First-principles data

ωB97M-V/SMD//B3LYP-D4 with no outer waters run on aqueous conversion of [As(PO4)(OH)2]²⁻ (trigonal pyramidal, singlet, ligand bound by 1 phosphoryl O) to [AsO(HPO4)(OH)]²⁻ (trigonal pyramidal, singlet, ligand bound by 1 phosphoryl O, protonated at phosphoryl O), balanced by liquid water; ligand, in any protonation state: phosphate (remark: not checked against measurements) finished: standard Gibbs free energy change at 25 °C = 10.8 kJ mol⁻¹